DFT results

DFT-r2SCAN predicts that Bi at the S position in chalcopyrite CuAlS2 (1-in-16 replacement) has a net μ_spin per cell of 1 μB and a highest spin moment of any atom of 0.211 μB.
HISS gives orthorhombic LaPdZn2Si(100) [Imm2, orthorhombic] (film 8.5 angstroms in thickness) a work function Φ of 3.33 eV.
DFT (LDA) predicts that a neutral S monovacancy (site 2 of 3) in a sheet of Sb2S3 (supercell size: 30 atoms) has a calculated maximum gap around the Fermi energy of 0.739 eV and a calculated E_gap (HOMO-LUMO) of 0.739 eV.
PET-OMat-S (machine-learned potential) predicts that a neutral Ni-on-Ti antisite in TiPdNiGa [F-43m] (32-atom cell, from the pure elements) has a defect formation enthalpy ΔH_f of 1.40 eV.
DFT-PBEsol predicts that neutral antisite Zr on the Ir sublattice in tetragonal CaZrIr2 [P4/mmm, tetragonal] (supercell size: 32 atoms) has an electronic density of states near the Fermi level (within about 0.4 eV) of 0.518 states/eV per atom.
DFT-PBEsol predicts that Ag6TaNbTe8 [P-4m2] has a calculated maximum gap around the Fermi energy of 1.058 eV and a calculated E_gap (HOMO-LUMO) of 1.058 eV.
DFT-HSE06 gives CaMgNi3O8 [Cm] an E_f of -1.43 eV per atom.
DFT-r2SCAN gives Ag at the Cu position in cubic CaRhCu4 [F-43m, cubic] (1-in-16 replacement) an electronic density of states near the Fermi level (within about 0.4 eV) of 0.386 states/eV per atom.
DFT-HSE06 gives Cu substituting for In (site 2 of 2) in epsilon-InSe [P-6m2] (1 in 16) (remark: doubtful: it includes the strain energy of another functional's geometry) a substitution energy E_sub of 1.95 eV.
DFT-HSE06 predicts that monoclinic LaAs2(001) [P2_1/c, monoclinic] (film 20.3 angstroms in thickness) has a specific surface energy of 1.00 J m⁻².
DFT-r2SCAN gives tetragonal HfS [I4_1md, tetragonal] a cell parameter a of 3.399 Å, a unit cell dimension c of 11.85 Å, a ρ_calc of 10.22 g/cm³, a mean distance to the closest neighbouring atom of 2.599 Å and a minimum nearest-neighbour distance of 2.599 Å.
DFT-r2SCAN gives tetragonal Ti4Rh5Al(110) [P4/mmm, tetragonal] (film 4.1 angstroms in thickness) a work function Φ of 4.34 eV.
DFT-r2SCAN gives hexagonal TaNiGa(10-10) [P-62m, hexagonal] (film 21.7 angstroms in thickness) an electronic density of states near the Fermi level (within about 0.2 eV) of 0.575 states/eV per atom.
DFT-r2SCAN predicts that the (100) surface of TiMnO4 [I-4m2] (5.6 Å film) has a CBM depth below vacuum of 5.82 eV.
DFT (LDA) predicts that hexagonal Sr5CaSe6 [P-62m, hexagonal] (remark: doubtful: it includes the strain energy of another functional's geometry) has an E_f of -2.12 eV per atom.
MS-B86bl gives a neutral Ti monovacancy (site 2 of 4) in tetragonal Ti9InAl2 [P4/mmm, tetragonal] (supercell size: 24 atoms) an electronic density of states near the Fermi level (within about 0.4 eV) of 1.209 states/eV per atom.